Simulation summary

Crystal	Space group	Case	Functional	Remark	Result
single gas-phase pair of neutral Te atoms	-	lowest electronic state found, spin-unrestricted	scalar-relativistic r2SCAN	-	expectation value of S² at a separation of 0.8 Å 2.01; expectation value of S² at a separation of 0.9 Å 2.01; expectation value of S² at a separation of 1 Å 2.02; expectation value of S² at a separation of 1.1 Å 2.01; expectation value of S² at a separation of 1.2 Å 2.01; expectation value of S² at a separation of 1.3 Å 2.01
amorphous In-Ga mixed oxide with a molar In-to-Ga ratio of 3:1	-	In atom (bonded to 5 O; 2.78 Å from the defect) at interstitial H (charge -1; as a hydroxyl; nearest metals In at 2.6 Å, Ga at 2.6 Å, In at 2.8 Å, In at 2.8 Å and In at 3.1 Å)	LAK on r2SCAN geometries	such values missed their lab check, which had only other elements; a learned potential made the glass; it may ionize in a larger cell; metals trap two of the electrons, and in HSE06 such forms are almost never as stable as charge +1; includes a lasting rearrangement of the glass; the sign means little, as η is near 1	¹¹⁵In nuclear quadrupole coupling constant (C_Q) 140 MHz
the gas-phase reaction ZnCl(OiPr) → ZnHCl + Me2CO	-	-	r2SCAN-D4//PBE0-D3(BJ)	not checked against measurements	enthalpy of activation, ΔH‡, at T = 298 K for one step 120.3 kJ/mol
bare Ir(111)	-	N atom (bonded to N and C, and to Ir of the surface) of intact adsorbed benzotriazole, coverage 0.98 per nm²	PBEsol ΔSCF on r2SCAN+rVV10 geometries	its lab check passed, but had no case like this	Fermi-referenced N 1s XPS binding energy calibrated to a single measured peak 398.90 eV
Ar–Os pair (neutral atoms, isolated)	-	lowest electronic state found, relative to the separate atoms	scalar-relativistic Hartree-Fock	not checked against measurements; lacks spin-orbit coupling, which matters here	energy relative to the separated atoms at R = 2.8 Å 0.599 eV; energy relative to the separated atoms at R = 3 Å 0.394 eV; energy relative to the separated atoms at R = 3.25 Å 0.229 eV
[CoF3(H2O)2]- in aqueous media	-	trigonal bipyramidal, quartet	B3LYP-D4/C-PCM with no outer waters	-	bond distance d(O–H) for the H with the most positive atomic charge 0.971 angstrom; zero-point energy (ZPE) 136.6 kJ/mol; coordination number of cobalt 5
α-quartz silica	P3221, no. 154	pair made of a boron dopant on a silicon site and potassium in an interstitial position, charge 0, C1 symmetry, local vibrational mode: the 2nd highest of 2, in a phonon gap	RPBE at r2SCAN's lattice	its lab check passed, but had no case like this; the structure may be metastable in r2SCAN; may lie within the host's longitudinal optical band	harmonic frequency 876 cm-1
partially Cl-substituted Si(110):H (one H per top Si atom, 4.8 H nm⁻² exchanged for Cl)	-	removal of one surface atom as SiCl2(g), 1.25 nm² cell	r2SCAN+rVV10	not checked against measurements; an upper bound	E_rem, lowest value among the sites found, any ligands sourced from the surface 5.21 eV
amorphous In-Ga mixed oxide with a molar In-to-Ga ratio of 1:2	-	Ga atom (neighbours O at 1.83, 1.93, 1.93 and 2.21 Å; H at 1.61 Å; nearest metal Ga at 3.03 Å; 1.61 Å from the defect) at an O vacancy holding one H (charge 0; as H on metal; the missing O was bonded to 1 In and 3 Ga; nearest metals Ga at 2.1 Å, In at 2.1 Å, Ga at 2.3 Å, Ga at 2.4 Å and Ga at 3.3 Å)	LAK on r2SCAN geometries	not checked against measurements; a learned potential made the glass; the isotropic part lacks core polarization; this form is never the stable one in HSE06	isotropic ⁶⁹Ga hyperfine interaction A_iso 743 MHz; smallest-magnitude ⁶⁹Ga A-tensor principal value 717 MHz; principal value of A(⁶⁹Ga) with the second-largest magnitude 718 MHz; ⁶⁹Ga hyperfine tensor eigenvalue of greatest magnitude 794 MHz
amorphous phase of In-Ga-Zn-O with 5:1:6 cation stoichiometry	-	In atom (bonded to 5 O; to 6 O without the defect; 2.78 Å from the defect) at an O vacancy (charge +2; the missing O was bonded to 4 In; nearest metals In at 1.8 Å, In at 2.2 Å, In at 2.2 Å, In at 2.8 Å and In at 3.6 Å)	LAK on r2SCAN geometries	such values missed their lab check, which had only other elements; a learned potential made the glass; includes a lasting rearrangement of the glass	¹¹⁵In nuclear quadrupole coupling constant (C_Q) 241 MHz
substitutional F at the O site in a-InGaZnO with In:Ga:Zn = 1:1:2	-	at an O site originally bonded to Zn at 1.98 Å, In at 2.11 Å, Zn at 2.13 Å, In at 2.21 Å, Fermi level at the conduction band minimum, against ½F2 and ½O2	DD-PBE0	a learned potential made the glass; not checked against measurements; one site in one model	ΔE_f (charge +1) -0.29 eV; ΔE_f (charge -1) 1.11 eV
dissociation of gaseous SnF2(NH2) into SnF2 and NH2	-	-	PBE0-D3(BJ)//ωB97X-D3(BJ)	not checked against measurements	energy required to break the bond at T = 0 K 1.08 eV
formation of solid CoSi from gaseous Co(CO)4 and SiH2I2 with release of 4 CO(g) and 2 HI(g)	-	-	rev-vdW-DF2	this method missed its lab check, putting depositions too far uphill	ΔE_elec of reaction 2.30 eV; thermodynamic driving force as ΔG of reaction at 200 °C, each gas at 1 bar -0.37 eV; thermodynamic driving force as ΔG of reaction at 300 °C, each gas at 1 bar -0.87 eV; thermodynamic driving force as ΔG of reaction at 400 °C, each gas at 1 bar -1.36 eV
tetragonal Hf2Ni2Sn	P4/mbm, no. 127	r2SCAN structure	r2SCAN + Boltzmann transport with a constant mean free path	not checked against measurements	orbital contribution to the transverse MR ratio (3-axis avg., B·λ = 100 T·nm) 1.3 %; orbital contribution to the transverse MR ratio (3-axis avg., B·λ = 1000 T·nm) 36 %; orbital contribution to the longitudinal magnetoresistance at Bλ = 100 T nm, averaged over x, y and z 0.86 %; orbital contribution to the longitudinal magnetoresistance at Bλ = 1000 T nm, averaged over x, y and z 19 %
organosilicate glass (SiCOH) with 25% of its bridges as Si-CH2-Si (Si32C16O48H32 model)	-	one H2 molecule, at one cell's bottleneck, in a ring of 9 Si, 1 C and 8 O atoms, centred 2.17 Å from the nearest atom of the undisturbed glass, closest contact H to H 2.06 Å	r2SCAN+rVV10	not checked against measurements; the glass is a bond-switching model	permeation activation energy E_P (maximum along the most favorable pathway through the glass, measured from the free gas) 0.32 eV; overall diffusion barrier along the optimal minimum-energy path (MEP) through the glass, referenced to the lowest-energy site 0.45 eV; zero-point contribution to the permeation barrier 0.12 eV
monolayer H-MoTe2 on a polar monolayer of α-In2Se3-type Ga2S3	-	1×1 on 1×1 cells, the polar layer strained to fit, the polar layer's dipole towards H-MoTe2, which lies on its fourfold side	optB86b-vdW	not checked against measurements	valence band offset (H-MoTe2's edge minus the polar layer's) 0.221 eV; valence band edge of H-MoTe2 relative to the vacuum below the polar layer -6.519 eV; conduction band offset (H-MoTe2's edge minus the polar layer's) -0.241 eV; conduction band edge of H-MoTe2 relative to the vacuum below the polar layer -5.353 eV
*SiH2Br → *SiH2 + *Br on Mo3Si(110) (Si-terminated)	-	-	harmonic transition-state theory on RPBE//rev-vdW-DF2	-	log10(k_f/s⁻¹) at 200 °C 11.6; log10(k_f/s⁻¹) at 300 °C 11.7; log10(k_f/s⁻¹) at 400 °C 11.8; log10 of the reverse rate constant in s⁻¹ at 300 °C, per site at unit coverages 11.1
gaseous Mg(NMe2)(OH)	-	name: (dimethylamido)(hydroxo)magnesium	ωB97M-V//ωB97X-D3(BJ)	not checked against measurements	vertical ionization potential 7.58 eV; EA (adiabatic) 0.28 eV; anion vertical electron detachment energy (VEDE) 0.88 eV
Ta in place of one Nb atom 0.7 Å below the Si-terminated NbSi2(10-12) surface	-	-	rev-vdW-DF2	this method missed its lab check on pure metals	energy to replace one niobium atom with tantalum using the elemental solids as reservoirs 0.27 eV; energy of segregation from the corresponding site 4.1 Å deep to this site (negative if favorable) 0.05 eV
the reaction CH3C(C)O* → CH3CC* + O* on Cu(111)	-	-	harmonic transition-state theory on rev-vdW-DF2	this method missed its lab check on barriers	log10(k_f/s⁻¹) at 200 °C 0.8; log10(k_f/s⁻¹) at 300 °C 2.9; log10(k_f/s⁻¹) at 400 °C 4.3; log10 of the reverse rate constant in s⁻¹ at 300 °C, per site at unit coverages 4.6
surface-hydroxylated m-HfO2(-111) (2.3 OH_t and 2.3 OH_br per nm²)	-	O atom (bonded to C, and to Hf of the surface) of intact adsorbed acetic acid, coverage 0.76 per nm²	HSE06 ΔSCF on r2SCAN+rVV10 geometries	its lab check passed, but had no case like this; at best metastable, as a reacted form is lower	O 1s core-level binding energy (CLBE, from the surface's pre-adsorption vacuum level, aligned to one measured peak) 537.42 eV; XPS chemical shift of O 1s from the substrate component 2.22 eV
polar Pca2₁ HfO2 containing Mg on 3.12% of cation sites together with compensating O-site vacancies on 1.56% of O sites	-	(111) film at -3% biaxial strain, one quasi-random Hf31MgO63 cell, single domain, axis 1 the long one and 3 along the polarization as counted from fluorite	PBEsol	not checked against measurements	elastic stiffness coefficient c44 (Voigt notation) 87 GPa; elastic stiffness coefficient c55 (Voigt notation) 93 GPa; elastic stiffness coefficient c66 (Voigt notation) 130 GPa
bare Mo(110) facet	-	reaction EtSH → SEt* + H* (dissociative adsorption), 1.12 nm² cell	RPBE//r2SCAN+rVV10	not checked against measurements	adsorption energy of the reactant before it reacts (negative values mean binding) -0.87 eV; reaction energy ΔE, separated reactants → product -2.45 eV
polar orthorhombic (Pca21) ZrO2 with Y on 6.25% of the cation sites and compensating vacancies on 1.56% of the O sites	-	(001) film at -2% biaxial strain, one quasi-random Zr30Y2O63 cell, uniform polarization reversal through the tetragonal structure	HSE06 on r2SCAN+rVV10 geometries	-	calculated electronic band gap (at the transition state) 5.15 eV